Simulation summary

GeAsSe (Pnna), interstitial nickel atom (Niᵢ) / r²SCAN+rVV10 / nearest-neighbor Ni-Se distance (charge state +1): 2.32 Å / nearest-neighbor Ni-Ge distance (charge state 0): 2.28 Å